Calculations on NH2NH on Ir(111) with RPBE//rev-vdW-DF2 (remark: the same calculation in rev-vdW-DF2 missed its lab check) yield a formation energy w.r.t. NH3(g) + H2(g) of 1.41 eV.
With rev-vdW-DF2, we obtain for Mo(HBr)(NH2)Br2 adsorbed on the Mo/N-terminated (001) surface of β-Mo2N (remark: this method missed its lab check; some starts fell apart, so it may be short-lived) an E_f (vs. Mo(s), HBr(g), NH3(g), H2(g)) of -4.41 eV.